First-principles data

ordered Ti0.75Zr0.25O2 (space group Pmm2, orthorhombic), neutral O vacancy defect (VO) (site 5 of 6), 48-atom cell, from the pure elements by PBEsol => defect formation energy 5.62 eV
ordered In0.5Al1.5O3 (space group R3, rhombohedral), neutral In on the Al site (InAl) (site 2 of 3), 40-atom cell, from the pure elements by MACE-MPA-0 (machine-learned potential) => defect formation energy 4.34 eV
NbO (space group Pm-3m, cubic), neutral O vacancy defect (VO), 24-atom cell, Nb-rich by r2SCAN => defect formation energy 1.80 eV
2H-SiC (space group P6_3mc, hexagonal), neutral H interstitial defect (H_{i}), 48-atom cell, Si-rich by PBEsol => defect formation energy 2.59 eV
CsCl-type CaTl (space group Pm-3m, cubic), neutral Tl vacancy defect (VTl), 32-atom cell, Tl-rich by r2SCAN+D4 (remark: doubtful) => defect formation energy 1.08 eV
HfMoCN (space group P3m1, trigonal), neutral C vacancy defect (VC), 36-atom cell, from the pure elements by MACE-MPA-0 (machine-learned potential) (remark: doubtful: it relaxed to a cell whose proportions differ from the given one's by over 8%) => defect formation energy 0.71 eV
Ga2AlPAs2 (space group I-4m2, tetragonal), neutral As on the P site (AsP), 30-atom cell, from the pure elements by LDA (remark: doubtful: it includes the strain energy of another functional's geometry) => defect formation energy 0.06 eV
Sc4Y2O9 (space group R3, rhombohedral), neutral Y vacancy defect (VY) (7-fold site), 60-atom cell, from the pure elements by MACE-MPA-0 (machine-learned potential) => defect formation energy 9.06 eV
Pt2SSe3 (space group P3m1), neutral Se vacancy (site 2 of 3), 24-atom cell, from the pure elements by TPSS (remark: doubtful: it includes the strain energy of another functional's geometry) => defect formation energy 1.63 eV
HfZr2SiO8 (space group I-4, tetragonal), neutral Si on the Zr site (SiZr) (8-fold site), 24-atom cell, from the pure elements by RPBE (remark: doubtful: it includes the strain energy of another functional's geometry) => defect formation energy 6.49 eV
ordered W0.5Mo0.5STe (space group P-6m2, hexagonal), neutral Mo vacancy defect (VMo), 24-atom cell, from the pure elements by rev-vdW-DF2 => defect formation energy 2.53 eV
Nb5C2N3 (space group Cm), neutral C interstitial, 30-atom cell, from the pure elements by PBE => defect formation energy 1.93 eV
ordered ZnSe0.5Te0.5 (space group P3m1, trigonal), neutral Zn vacancy defect (VZn) (next to 4 Se), 32-atom cell, from the pure elements by PET-OMat-S (machine-learned potential) => defect formation energy 2.62 eV
NbSi2 (space group P3212), neutral Nb vacancy, 27-atom cell, Si-rich by PBE => defect formation energy 2.23 eV
Si6GeC5 (space group P31m, trigonal), neutral Si vacancy defect (VSi) (site 1 of 3), 36-atom cell, from the pure elements by WC (remark: doubtful: it includes the strain energy of another functional's geometry) => defect formation energy 2.85 eV
AuCuSn2 (space group R3, rhombohedral), neutral Cu vacancy defect (VCu) (site 1 of 3), 24-atom cell, from the pure elements by revPBE (remark: doubtful: it includes the strain energy of another functional's geometry) => defect formation energy 0.08 eV
2H-WSe2 (space group P6_3/mmc, hexagonal), neutral W vacancy defect (VW), 24-atom cell, W-rich by r2SCAN (remark: doubtful: it includes the strain energy of another functional's geometry) => defect formation energy 4.95 eV
LuGa3 (space group Pm-3m, cubic), neutral Ga on the Lu site (GaLu), 32-atom cell, Ga-rich by MACE-MPA-0 (machine-learned potential) => defect formation energy 0.63 eV
Ba2SrTi3O9 (space group Pm, monoclinic), neutral Ti vacancy defect (VTi) (site 1 of 2), 30-atom cell, from the pure elements by r2SCAN => defect formation energy 15.79 eV
In2AlAs3 (space group I-4m2, tetragonal), neutral As vacancy defect (VAs) (next to 2 Al and 2 In), 30-atom cell, from the pure elements by PBE => defect formation energy 2.96 eV
chalcopyrite Ga0.5Al0.5P, neutral P on the Ga site (PGa), 32-atom cell, from the pure elements by r2SCAN => defect formation energy 3.04 eV
HfZrS4, neutral Hf-on-Zr antisite in a sheet, 36-atom cell, from the pure elements by MACE-MPA-0 (machine-learned potential) => defect formation energy -0.21 eV
LiRh2Si2 (space group P4/mbm, tetragonal), neutral Li on the Si site (LiSi), 30-atom cell, from the pure elements by PBE => defect formation energy -0.20 eV
InGaTe2 (space group Pm), neutral Ga vacancy (site 3 of 3), 24-atom cell, from the pure elements by PBEsol (remark: doubtful) => defect formation energy 0.10 eV